Simulation summary

crystal	symmetry	measured	method	remark	net moment [μB/atom]
orthorhombic Rb3MoO4	Pnma	-	r²SCAN+U	the magnetic order is undecided	0.1
cubic TaIrGe	F-43m	-	r²SCAN	-	0.0
ZnSc6S4	Cmcm	-	r²SCAN	-	0.0
rhombohedral Hf3TaC4	R-3m	-	r²SCAN	-	0.0
rhombohedral CaSn3S4	R3	-	r²SCANh	-	0.0
orthorhombic ordered Ta0.5Nb0.5Ni3	Pmm2	-	r²SCAN	-	0.0
rhombohedral TlPrTe2	R-3m	-	r²SCAN+rVV10	4f moments left out	0.0
tetragonal Al2GeTe	P-4m2	-	r²SCAN	-	0.0
delafossite LuAgO2	-	-	r²SCAN	-	0.0
CuMgTiO4	Imma	-	r²SCAN+U	-	0.0
cubic BaInO3	Pm-3m	-	r²SCAN	-	0.2
orthorhombic Sc2Si4O11	C2221	-	r²SCAN	-	0.0
orthorhombic CaMgZn2O4	Cmmm	-	r²SCAN	-	0.0
monoclinic ZnSb2	P21/c	-	r²SCAN+rVV10	-	0.0
orthorhombic RaCu2O4	Cmmm	-	HSE	-	0.0
monoclinic MnFeSi2	P21	-	r²SCAN	-	0.8
tetragonal MnAg3	P4/mmm	-	r²SCAN	-	0.0
tetragonal Sc4AsSe4	I4/m	-	r²SCAN	-	0.0
tetragonal Y2Bi3Te	P4/nmm	-	r²SCAN+rVV10	-	0.0
hexagonal NbC8	P6/mmm	-	LDA	-	0.0
cubic Sr2AlVO6	Fm-3m	-	r²SCAN	-	0.0
tetragonal Sc6CrS8	I4/mmm	-	r²SCAN	the magnetic order is undecided	0.3
orthorhombic Co3B	Pnma	saturation moment per atom 0.833 μB (Fe3C type)	r²SCAN	-	1.1
trigonal IrSiSe3	P-31m	-	r²SCAN+rVV10	-	0.0
BeGaNS	R3m	-	HSEsol	-	0.0
MgTiO3	C2/m	-	r²SCAN+U	-	0.0
CsMnCrF7	C2	-	r²SCAN+U	the magnetic order is undecided	0.4
monoclinic Sn3WO6	P21/m	-	r²SCAN	-	0.0
ZrCuZn2	Fm-3m	-	r²SCAN	-	0.0
rhombohedral Bi4Ru3IrO14	R-3m	-	r²SCAN	-	0.0
tetragonal CaFe2Co2	I4/mmm	-	r²SCAN	-	1.7
orthorhombic FeCoNi2	Pmmn	-	r²SCAN	-	1.5